At the DD-RSH-CAM level, Ir on Mg's site in rutile MgF2 (space group P42/mnm) shows a dNN(Ir–F) at q = -3 of 2.04 angstrom, a Δr(Ir) from the lattice site, q = -3 of 1.00 angstrom, a dNN(Ir–F) at q = -4 of 2.43 angstrom and a Δr(Ir) from the lattice site, q = -4 of 1.82 angstrom.